Calculated properties

When MnFeCoSi₆ [Pmm2, no. 25] is calculated with r²SCAN, the calculated density is 5.03 g cm⁻³, the crystal binding energy relative to isolated atoms is 4.75 eV atom⁻¹ and the total density of states (TDOS) at E_F is 0.224 per eV per atom.

When Li₃Sc₄Pt₄Si₄ [P4̄3m, no. 215] is calculated with r²SCAN, the calculated density is 7.77 g cm⁻³, the energy relative to competing phases is 32 meV per atom, the crystal binding energy relative to isolated atoms is 5.16 eV atom⁻¹ and the total density of states (TDOS) at E_F is 0.30 per eV per atom.

We ran r2SCAN+rVV10 on FeThTe [Pnma, no. 62] (without spin polarization) and found that its calculated density is 10.21 g cm⁻³ and its crystal binding energy relative to isolated atoms is 5.05 eV atom⁻¹.

When Mn₂(NH₃)S₂ [P2₁/m, no. 11] is calculated with r2SCAN+rVV10, the calculated density is 2.82 g cm⁻³, the energy relative to competing phases is 15 meV per atom and the crystal binding energy relative to isolated atoms is 3.83 eV atom⁻¹.

We ran vdW-DF-cx on TiAs₂Se₅ [C2, no. 5] and found that its calculated density is 5.23 g cm⁻³ and its energy relative to competing phases is 60 meV per atom.

When Nb4MoB5 [Cmcm] is calculated with PBE, the calculated density is 7.71 g cm⁻³, the energy relative to competing phases is 1 meV per atom, the crystal binding energy relative to isolated atoms is 7.30 eV atom⁻¹ and the total density of states (TDOS) at E_F is 0.31 per eV per atom.

We ran r²SCAN on SrInSn [P63/mmc] and found that its calculated density is 5.63 g cm⁻³, its energy relative to competing phases is -27 meV per atom, its crystal binding energy relative to isolated atoms is 3.12 eV atom⁻¹ and its total density of states (TDOS) at E_F is 0.12 per eV per atom.

When LiTbMgHg4 [Amm2] is calculated with r²SCAN, the calculated density is 10.96 g cm⁻³, the energy relative to competing phases is 28 meV per atom and the total density of states (TDOS) at E_F is 0.31 per eV per atom.

We ran r²SCAN on EuScF₆ [Fm3̄m, no. 225] and found that its calculated density is 3.36 g cm⁻³, its energy relative to competing phases is 69 meV per atom and its crystal binding energy relative to isolated atoms is 5.49 eV atom⁻¹.

When SrPS3 [P21/c] is calculated with r²SCAN, the calculated density is 2.94 g cm⁻³ and the crystal binding energy relative to isolated atoms is 4.13 eV atom⁻¹.

When LiSrLaFeO₆ [Cm, no. 8] is calculated with r2SCAN+U, the calculated density is 5.65 g cm⁻³.

Experiment gives OsSe2 (Pa-3) a cohesive energy of 4.42 eV per atom (heats of formation). When OsSe2 [Pa-3] is calculated with r²SCAN, the calculated density is 10.84 g cm⁻³, the energy relative to competing phases is -269 meV per atom and the crystal binding energy relative to isolated atoms is 4.66 eV atom⁻¹.

We ran r2SCAN+rVV10 on ordered In₀.₅Al₀.₅N [I4̄2d, no. 122] and found that its calculated density is 5.58 g cm⁻³, its energy relative to competing phases is 31 meV per atom and its crystal binding energy relative to isolated atoms is 4.88 eV atom⁻¹.

We ran PBE on NaFe2Ge2 [I4/mmm] and found that its calculated density is 5.77 g cm⁻³, its energy relative to competing phases is 115 meV per atom, its crystal binding energy relative to isolated atoms is 3.70 eV atom⁻¹ and its total density of states (TDOS) at E_F is 0.54 per eV per atom.

When Ba₂Cr₂N₅ [R3̄m, no. 166] is calculated with r²SCAN, the calculated density is 5.13 g cm⁻³, the energy relative to competing phases is 34 meV per atom, the crystal binding energy relative to isolated atoms is 4.75 eV atom⁻¹ and the total density of states (TDOS) at E_F is 0.22 per eV per atom.

When FeV₂SbO₈ [Imm2, no. 44] is calculated with r2SCAN+U, the calculated density is 5.40 g cm⁻³ and the energy relative to competing phases is 13 meV per atom.